Relaxed structures from a DFT study of Na on Al's site at the threading screw (c-type) dislocation in AlN (P63mc)

They can include metastable forms and reference structures, such as a clean host or a free molecule. Learned potentials proposed many of the starting structures, and made any amorphous part.

The defect in the dipole's cell (Al335N336Na, charge +1, net moment 1 μB), relaxed in r2SCAN:
672
Lattice="17.0646 -18.8737 2.4891 20.2065 18.8737 -2.4891 0 0 9.9566" pbc="T T T"
N 26.644 11.674 -1.408
N 17.362 11.7 -1.339
N 15.809 14.391 -1.336
N 20.453 11.699 -1.206
N 23.552 11.69 -1.23
N 18.895 14.419 -1.1
Al 14.23 9.9 -1.04
N 22.003 14.404 -1.045
Al 26.672 9.873 -0.862
Al 15.78 12.578 -0.851
Al 15.8 7.23 -0.834
Al 17.345 9.899 -0.777
N 20.444 17.111 -0.787
Al 18.897 7.197 -0.653
Al 25.117 7.182 -0.735
Al 20.451 9.89 -0.656
Al 23.562 9.884 -0.685
Al 25.12 12.574 -0.669
Al 17.346 4.508 -0.563
Al 22.007 7.189 -0.619
Al 18.894 12.591 -0.628
Al 22.008 12.583 -0.572
Al 20.451 4.499 -0.469
Al 23.569 4.489 -0.514
Al 17.328 15.284 -0.513
Al 20.453 15.277 -0.386
Al 18.9 1.81 -0.237
Al 22.011 1.806 -0.226
N 34.371 1.802 -0.202
N 4.915 4.51 -0.108
Al 1.807 0.884 0.101
Al 4.902 0.884 0.094
N 7.982 4.622 0.09
Al 14.114 -0.923 0.196
Al 7.944 0.93 0.248
Al 35.967 0.879 0.166
N 31.198 1.812 0.166
N 9.336 2.08 0.17
Al 26.575 -0.921 0.262
N 32.822 4.492 0.261
Al 32.799 0.941 0.372
N 9.6 7.218 0.388
Al 15.766 -3.581 0.491
Al 25.08 -3.597 0.494
Al 29.606 -1.169 0.542
Al 6.458 3.6 0.478
N 11.16 9.908 0.523
N 11.066 -4.508 0.605
N 29.791 -4.502 0.634
N 11.16 4.513 0.579
Al 11.066 1.502 0.669
N 29.721 4.484 0.741
N 12.711 7.215 0.746
Al 12.664 -3.531 0.826
Al 7.982 6.357 0.798
Al 26.614 -6.318 0.857
Al 28.114 -3.719 0.891
N 31.403 -1.795 0.941
Al 9.451 3.778 0.875
N 28.192 7.178 0.903
N 14.26 9.912 0.862
N 12.873 1.967 1.033
Al 31.316 3.52 0.985
N 26.636 9.869 1.038
N 15.811 12.613 1.048
N 7.978 -4.491 1.062
N 14.282 4.56 1.088
N 15.817 7.219 1.067
N 17.361 9.908 1.124
Al 11.131 -6.29 1.187
N 9.562 -1.738 1.226
N 26.628 4.476 1.155
Al 11.119 6.312 1.155
N 18.901 7.187 1.248
N 25.088 7.178 1.163
N 20.452 9.896 1.245
N 23.545 9.89 1.215
N 25.094 12.591 1.233
Al 9.574 -8.998 1.335
Al 29.74 -6.285 1.25
N 28.201 1.737 1.295
N 17.346 4.478 1.337
Al 29.781 6.276 1.317
N 21.997 7.182 1.283
Al 12.673 9.007 1.3
N 18.908 12.61 1.272
N 22.001 12.6 1.329
N 4.901 -4.479 1.352
N 20.443 4.474 1.433
N 23.545 4.47 1.388
N 17.367 15.319 1.384
Al 9.566 -3.62 1.515
Al 31.29 -3.577 1.522
N 6.43 -1.777 1.532
Al 28.223 8.974 1.483
Al 14.224 11.697 1.451
N 20.458 15.305 1.513
Al 8.018 -6.305 1.56
N 34.364 -1.728 1.64
N 15.768 1.751 1.573
N 25.083 1.764 1.585
Al 28.209 3.61 1.612
Al 12.704 3.687 1.551
Al 14.236 6.35 1.564
Al 15.786 9.012 1.609
N 3.35 -1.771 1.675
N 18.879 1.77 1.664
N 21.988 1.769 1.676
Al 26.663 6.292 1.659
Al 25.107 8.977 1.728
Al 26.655 11.646 1.674
Al 17.342 11.69 1.739
Al 15.793 14.369 1.726
Al 17.333 6.3 1.806
Al 18.892 8.991 1.794
Al 22.001 8.987 1.836
Al 23.558 11.679 1.847
Al 6.471 -3.612 1.921
Al 15.771 3.609 1.907
Al 20.443 6.293 1.911
Al 23.553 6.289 1.867
Al 20.45 11.684 1.87
N 17.299 -0.93 1.985
N 20.422 -0.923 1.971
N 23.529 -0.932 1.998
N 1.799 0.925 2.002
N 4.903 0.93 1.999
Al 25.105 3.602 1.975
Al 18.902 14.377 1.979
Al 22.01 14.375 2.032
Al 3.36 -3.602 2.081
N 14.092 -0.977 2.115
N 26.59 -0.952 2.122
N 7.948 0.942 2.113
N 35.951 0.936 2.06
Al 18.881 3.602 2.07
Al 21.992 3.6 2.089
Al 7.885 -0.885 2.224
Al 10.671 -0.713 2.204
Al 29.429 0.82 2.237
Al 14.135 0.948 2.182
N 18.866 -14.377 2.343
N 18.869 -3.612 2.252
N 21.986 -3.613 2.261
Al 4.897 -0.911 2.341
N 29.58 -0.93 2.313
Al 32.787 -0.901 2.302
Al 17.313 0.911 2.33
Al 26.565 0.889 2.269
N 32.772 0.988 2.277
Al 20.47 17.068 2.289
N 20.428 -6.295 2.43
N 15.749 -3.62 2.387
N 25.103 -3.625 2.396
Al 1.804 -0.909 2.385
Al 35.96 -0.904 2.386
Al 20.427 0.91 2.362
Al 23.528 0.907 2.351
N 10.978 1.004 2.433
N 6.475 3.625 2.385
N 15.741 -14.381 2.452
N 17.312 -11.692 2.525
N 20.425 -11.678 2.485
N 18.871 -8.991 2.519
N 21.98 -8.976 2.544
N 17.315 -6.302 2.49
N 23.545 -6.301 2.516
N 23.524 -11.64 2.597
N 15.762 -9.008 2.64
N 14.194 -11.689 2.715
N 25.102 -8.986 2.716
N 14.205 -6.344 2.695
N 12.635 -3.684 2.731
N 28.204 -3.685 2.738
Al 15.737 -1.768 2.723
Al 18.864 -1.782 2.656
Al 21.97 -1.783 2.667
Al 3.359 1.784 2.682
N 9.555 3.704 2.735
N 8.027 6.334 2.698
N 26.654 -6.312 2.756
Al 25.052 -1.792 2.774
Al 6.439 1.789 2.775
Al 34.42 1.779 2.842
Al 17.322 -15.295 2.895
Al 20.426 -15.293 2.861
N 12.64 -9 2.901
Al 20.425 -4.478 2.902
N 31.292 3.646 2.893
Al 18.878 -12.596 3.04
N 11.077 -11.69 3.027
Al 17.324 -4.48 2.963
Al 23.528 -4.484 2.978
Al 28.15 -1.838 3.017
Al 9.494 1.858 3.041
Al 4.912 4.489 2.968
Al 14.217 -15.293 3.087
Al 21.973 -12.582 3.077
Al 20.427 -9.885 3.105
Al 18.879 -7.185 3.067
Al 21.974 -7.175 3.085
N 11.083 -6.309 3.088
N 29.79 -6.253 3.148
N 11.161 6.288 3.056
Al 15.775 -12.597 3.155
Al 17.333 -9.899 3.151
Al 23.517 -9.863 3.211
N 9.535 -8.999 3.234
Al 15.788 -7.208 3.197
Al 14.24 -4.541 3.177
Al 26.618 -4.507 3.24
Al 7.98 4.53 3.221
N 29.739 6.285 3.218
N 12.711 8.984 3.2
Al 14.228 -9.896 3.34
Al 25.074 -7.188 3.254
Al 12.723 -1.961 3.316
Al 32.899 4.528 3.308
N 14.264 11.687 3.349
Al 12.67 -12.593 3.412
N 9.424 -3.727 3.385
N 12.671 3.531 3.448
N 28.193 8.977 3.384
Al 26.636 -9.866 3.456
Al 12.679 -7.206 3.486
N 7.958 -6.335 3.461
N 31.356 -3.462 3.463
Al 31.411 1.934 3.492
N 28.103 3.671 3.499
N 14.251 6.281 3.459
Al 9.567 7.202 3.459
N 15.808 8.987 3.508
Al 11.123 -9.901 3.643
Al 28.19 -7.17 3.556
N 26.619 6.309 3.561
N 25.085 8.984 3.629
Al 11.124 9.898 3.601
N 17.367 11.684 3.637
N 26.636 11.663 3.576
N 15.835 14.368 3.621
Al 11.1 -4.518 3.671
Al 29.73 -4.456 3.705
Al 11.076 4.505 3.677
N 17.348 6.275 3.705
N 18.905 8.981 3.695
N 21.998 8.983 3.738
N 23.55 11.694 3.748
Al 9.567 -7.214 3.848
N 6.43 -3.579 3.831
N 10.963 -1.37 3.8
N 15.787 3.567 3.798
Al 29.758 4.504 3.801
N 20.445 6.276 3.811
N 23.538 6.275 3.769
Al 12.663 7.199 3.836
N 20.457 11.693 3.772
N 29.661 1.265 3.945
N 25.077 3.574 3.882
Al 14.224 9.893 3.94
N 18.916 14.398 3.879
N 22.012 14.403 3.934
N 3.343 -3.574 3.981
N 18.886 3.576 3.968
N 21.984 3.574 3.989
Al 28.22 7.194 3.975
N 7.905 -0.867 4.072
N 14.125 0.869 4.096
N 26.573 0.875 4.141
Al 14.198 4.493 4.142
Al 15.775 7.197 4.144
Al 26.664 9.87 4.121
Al 15.791 12.562 4.125
Al 7.969 -4.598 4.178
Al 9.288 -2.056 4.206
N 4.886 -0.876 4.24
N 32.889 -0.833 4.211
N 17.308 0.878 4.223
Al 25.096 7.206 4.245
Al 17.339 9.884 4.202
N 20.481 17.107 4.191
N 1.806 -0.876 4.283
N 35.99 -0.864 4.278
N 20.425 0.882 4.261
N 23.52 0.879 4.252
Al 12.459 1.769 4.251
Al 27.998 2.002 4.333
Al 26.624 4.564 4.252
Al 18.885 7.19 4.325
Al 20.447 9.886 4.323
Al 23.555 9.891 4.294
Al 25.12 12.578 4.31
Al 4.905 -4.506 4.43
Al 17.313 4.497 4.412
Al 21.995 7.192 4.36
Al 18.899 12.577 4.353
Al 22.009 12.583 4.408
Al 31.475 -1.916 4.538
Al 20.432 4.499 4.509
Al 23.54 4.501 4.466
Al 17.355 15.258 4.46
N 15.802 -1.825 4.619
N 18.887 -1.811 4.556
N 21.99 -1.809 4.568
N 3.385 1.812 4.582
Al 15.706 1.805 4.593
Al 20.465 15.273 4.593
Al 6.438 -1.809 4.669
N 25.089 -1.814 4.67
Al 34.447 -1.808 4.687
N 6.521 1.812 4.676
Al 18.86 1.809 4.733
Al 25.066 1.812 4.694
N 34.462 1.833 4.737
N 17.314 -15.261 4.795
N 20.428 -15.261 4.762
N 20.438 -4.498 4.803
N 28.165 -1.912 4.838
Al 3.358 -1.809 4.76
Al 21.974 1.81 4.756
N 18.878 -12.578 4.941
N 17.329 -4.509 4.862
N 23.556 -4.502 4.88
N 9.7 1.863 4.898
N 4.941 4.503 4.871
N 14.198 -15.257 4.982
N 21.988 -12.567 4.979
N 20.436 -9.882 5.006
N 18.882 -7.195 4.967
N 21.994 -7.185 4.987
Al 20.433 -0.882 5.05
N 15.761 -12.578 5.055
N 17.328 -9.899 5.05
N 23.545 -9.869 5.111
N 15.786 -7.233 5.096
N 14.264 -4.619 5.073
N 26.666 -4.532 5.133
N 12.912 -2.078 5.149
Al 17.343 -0.881 5.057
Al 23.529 -0.879 5.084
Al 26.668 -0.921 5.141
Al 1.834 0.886 5.08
Al 4.943 0.882 5.083
Al 36.022 0.886 5.138
N 8.059 4.522 5.112
Al 17.323 -17.089 5.2
N 14.208 -9.888 5.239
N 25.109 -7.199 5.153
Al 14.304 -0.927 5.222
Al 8.133 0.925 5.179
N 32.902 4.587 5.206
N 12.65 -12.556 5.306
Al 18.885 -3.578 5.331
Al 21.986 -3.579 5.338
N 31.563 2.026 5.348
Al 18.88 -14.393 5.42
N 26.671 -9.878 5.355
N 12.648 -7.214 5.388
Al 33.006 0.922 5.376
N 9.612 7.205 5.357
Al 15.781 -14.391 5.531
N 11.091 -9.899 5.544
N 28.235 -7.19 5.454
Al 20.433 -6.276 5.508
Al 15.789 -3.597 5.453
Al 25.086 -3.583 5.478
Al 6.483 3.584 5.473
N 11.157 9.897 5.5
Al 17.336 -11.696 5.603
Al 20.429 -11.685 5.563
Al 18.884 -8.985 5.597
Al 21.977 -8.973 5.624
Al 17.338 -6.288 5.564
Al 23.534 -6.279 5.597
N 11.087 -4.509 5.57
N 29.814 -4.48 5.6
N 11.181 4.509 5.57
Al 23.516 -11.665 5.684
Al 15.795 -9.006 5.72
N 9.537 -7.209 5.749
Al 11.184 -1.498 5.65
N 29.751 4.493 5.702
N 12.707 7.203 5.732
Al 14.236 -11.68 5.789
Al 25.081 -8.982 5.796
Al 14.267 -6.351 5.788
Al 26.632 -6.294 5.832
Al 28.163 -3.552 5.781
Al 29.892 1.405 5.844
Al 9.583 3.535 5.797
Al 8.022 6.301 5.769
N 14.258 9.903 5.839
Al 12.798 -3.774 5.86
N 28.193 7.192 5.877
Al 12.679 -9 5.978
N 9.375 -1.963 6.018
Al 31.443 3.744 6.017
N 14.269 4.493 6.024
N 15.81 7.2 6.04
N 26.647 9.891 6.021
N 15.818 12.596 6.026
Al 11.126 -11.685 6.111
N 7.966 -4.556 6.083
Al 11.117 6.292 6.145
N 25.089 7.194 6.146
N 17.361 9.898 6.101
Al 11.129 -6.306 6.153
Al 29.732 -6.273 6.212
N 12.682 1.741 6.192
N 28.141 1.898 6.178
N 26.634 4.515 6.159
N 18.902 7.186 6.226
N 20.453 9.896 6.225
N 23.547 9.898 6.195
N 25.104 12.603 6.21
Al 9.575 -8.998 6.311
N 4.903 -4.473 6.331
Na 29.446 -0.998 6.31
N 17.346 4.482 6.316
Al 29.784 6.297 6.285
N 21.999 7.184 6.262
Al 12.673 8.997 6.279
N 18.909 12.605 6.254
N 22.005 12.603 6.308
N 31.482 -1.832 6.369
N 20.448 4.475 6.411
N 23.551 4.47 6.367
Al 14.224 11.689 6.423
N 17.356 15.309 6.363
Al 9.545 -3.682 6.541
N 15.817 1.779 6.497
Al 12.682 3.622 6.48
Al 14.23 6.306 6.518
Al 28.229 8.988 6.463
N 20.459 15.304 6.492
Al 8.012 -6.345 6.563
Al 31.308 -3.667 6.585
N 34.498 -1.774 6.579
N 6.482 -1.747 6.565
N 18.897 1.774 6.636
N 25.13 1.752 6.593
Al 28.217 3.67 6.646
Al 15.783 8.999 6.583
N 3.373 -1.767 6.661
N 22.006 1.77 6.658
Al 26.664 6.32 6.654
Al 25.112 8.994 6.709
Al 17.342 11.681 6.717
Al 26.677 11.681 6.653
Al 15.789 14.351 6.723
Al 17.334 6.301 6.784
Al 23.557 6.292 6.847
Al 18.894 8.99 6.773
Al 22.004 8.989 6.815
Al 20.453 11.686 6.849
Al 23.566 11.687 6.825
Al 6.478 -3.606 6.901
Al 15.777 3.614 6.885
Al 20.445 6.294 6.889
N 17.344 -0.928 6.963
N 20.446 -0.922 6.951
N 23.563 -0.923 6.982
N 1.826 0.926 6.981
N 4.948 0.932 6.978
N 35.991 0.928 7.04
Al 18.888 3.604 7.045
Al 25.117 3.603 6.956
Al 18.897 14.379 6.954
Al 22.016 14.379 7.01
N 17.34 -17.057 7.099
Al 3.368 -3.6 7.064
N 14.3 -0.939 7.087
N 26.753 -0.949 7.073
N 8.156 0.979 7.099
Al 22 3.601 7.07
N 18.884 -3.611 7.232
N 21.999 -3.61 7.239
Al 8.116 -0.944 7.17
Al 32.974 -0.947 7.214
Al 11.577 0.721 7.177
Al 14.363 0.889 7.194
Al 26.725 0.933 7.228
N 32.934 0.895 7.245
N 18.885 -14.374 7.321
Al 4.938 -0.908 7.324
Al 17.352 0.913 7.304
Al 20.446 0.912 7.34
Al 23.562 0.914 7.337
Al 20.468 17.066 7.269
N 15.771 -14.366 7.431
N 20.436 -6.297 7.409
N 15.772 -3.622 7.359
N 25.118 -3.606 7.375
N 11.273 -0.996 7.41
Al 1.829 -0.908 7.367
Al 36.011 -0.912 7.376
N 6.497 3.622 7.369
N 17.325 -11.685 7.504
N 20.438 -11.681 7.465
N 18.879 -8.991 7.498
N 21.991 -8.982 7.524
N 17.325 -6.304 7.466
N 23.553 -6.294 7.496
N 23.55 -11.669 7.581
N 15.772 -8.998 7.621
Al 18.891 -1.781 7.639
Al 21.994 -1.781 7.645
N 14.219 -11.657 7.69
N 25.109 -8.986 7.694
N 14.222 -6.33 7.689
N 26.668 -6.302 7.725
N 12.693 -3.699 7.719
N 28.246 -3.577 7.702
Al 15.81 -1.785 7.745
Al 25.113 -1.764 7.713
Al 3.385 1.785 7.657
Al 6.511 1.772 7.71
N 9.612 3.687 7.703
N 8.04 6.344 7.661
Al 20.444 -15.292 7.839
Al 17.343 -15.289 7.875
N 12.646 -8.989 7.879
Al 17.338 -4.485 7.938
Al 20.436 -4.478 7.881
N 29.767 0.72 7.932
Al 34.459 1.769 7.852
N 31.303 3.577 7.877
Al 4.923 4.483 7.949
Al 18.888 -12.594 8.02
N 11.092 -11.675 8.013
Al 18.886 -7.185 8.045
Al 23.541 -4.475 7.957
Al 12.753 -1.852 8.02
N 11.165 6.31 8.046
Al 14.249 -15.273 8.055
Al 15.789 -12.586 8.132
Al 21.987 -12.59 8.059
Al 17.34 -9.895 8.131
Al 20.434 -9.887 8.084
Al 21.983 -7.177 8.063
N 11.088 -6.283 8.054
N 29.77 -6.277 8.116
Al 23.53 -9.878 8.188
N 9.54 -8.98 8.213
Al 15.799 -7.202 8.184
Al 25.083 -7.184 8.227
Al 14.269 -4.524 8.204
Al 26.641 -4.489 8.175
Al 28.09 -1.814 8.226
Al 8.008 4.544 8.15
N 29.744 6.25 8.186
N 12.714 8.998 8.178
Al 14.239 -9.878 8.321
Al 31.36 1.731 8.265
Al 9.524 1.964 8.293
Al 32.897 4.474 8.328
N 14.266 11.69 8.323
Al 12.708 -12.542 8.399
Al 26.636 -9.88 8.433
N 9.576 -3.525 8.44
N 12.824 3.73 8.35
N 14.291 6.337 8.419
Al 9.569 7.207 8.443
N 28.198 8.964 8.363
Al 12.682 -7.194 8.46
Al 28.183 -7.186 8.536
N 7.997 -6.277 8.458
N 31.337 -3.644 8.454
N 28.219 3.508 8.54
N 15.819 9.007 8.483
Al 11.127 -9.885 8.624
N 29.744 -0.709 8.601
Al 11.148 4.52 8.636
N 26.651 6.257 8.55
N 25.097 8.973 8.608
Al 11.124 9.898 8.58
Al 11.172 -4.499 8.668
Al 29.713 -4.508 8.699
N 17.362 6.285 8.686
N 23.55 6.266 8.746
N 18.908 8.987 8.674
N 22.002 8.982 8.716
Al 9.584 -7.193 8.839
N 6.459 -3.563 8.792
N 11.285 1.378 8.773
N 15.819 3.581 8.795
N 25.107 3.553 8.849
Al 29.806 4.473 8.808
N 20.455 6.277 8.789
Al 12.681 7.215 8.802
Al 31.35 -1.845 8.906
N 18.908 3.576 8.945
N 3.357 -3.572 8.962
N 14.343 0.871 9.041
N 22.004 3.572 8.969
Al 28.232 7.176 8.961
Al 8.049 -4.489 9.136
N 8.121 -0.864 9.085
N 32.901 -0.877 9.13
N 26.731 0.835 9.141
Al 14.28 4.6 9.14
Al 9.787 -1.766 9.244
N 4.936 -0.875 9.217
N 17.367 0.879 9.203
N 20.456 0.881 9.239
N 23.572 0.876 9.232
Al 12.96 2.061 9.176
Al 26.687 4.475 9.225
N 1.813 -0.88 9.265
N 35.972 -0.88 9.275
Al 28.398 1.721 9.284
Al 4.932 -4.494 9.406
N 18.866 -1.809 9.54
N 21.984 -1.811 9.543
Al 6.54 -1.802 9.584
N 15.726 -1.81 9.647
N 25.086 -1.825 9.615
N 3.352 1.811 9.556
N 6.442 1.827 9.606
Al 15.815 1.812 9.634
Al 25.16 1.793 9.639
N 20.44 -15.26 9.739
Al 3.384 -1.806 9.73
Al 34.409 -1.813 9.69
N 17.323 -15.262 9.775
N 17.305 -4.501 9.841
N 20.429 -4.497 9.781
N 18.878 -12.576 9.92
N 18.872 -7.192 9.947
N 23.547 -4.503 9.857
N 12.543 -1.859 9.878
N 14.206 -15.273 9.956
N 15.76 -12.58 10.032
N 21.992 -12.571 9.959
N 17.319 -9.891 10.031
N 20.432 -9.882 9.984
N 21.987 -7.186 9.963
N 28.054 -2.03 10.043
Al 17.309 -0.88 10.046
Al 20.425 -0.884 10.028
N 23.542 -9.871 10.086
N 15.76 -7.206 10.082
N 25.099 -7.209 10.126
N 26.641 -4.572 10.075
N 14.186 -4.52 10.095
Al 23.526 -0.886 10.052
Al 17.344 -17.09 10.181
N 14.201 -9.893 10.221
N 12.649 -12.594 10.3
N 26.67 -9.876 10.335
Al 18.872 -3.578 10.309
Al 21.978 -3.58 10.317
Al 18.886 -14.392 10.399
N 12.633 -7.207 10.358
N 28.231 -7.191 10.438
Al 15.781 -14.394 10.507
Al 20.43 -11.686 10.541
N 11.09 -9.905 10.523
Al 17.326 -6.281 10.547
Al 20.426 -6.276 10.486
Al 17.332 -11.693 10.582
Al 18.879 -8.983 10.576
Al 21.975 -8.974 10.6
Al 23.528 -6.282 10.572
Al 23.521 -11.666 10.654
Al 15.782 -8.994 10.7
N 9.541 -7.204 10.736
Al 14.232 -11.691 10.774
Al 25.076 -8.987 10.773
Al 14.225 -6.299 10.76
Al 12.675 -8.994 10.957
Al 11.124 -11.698 11.087
N 17.301 -17.067 12.081
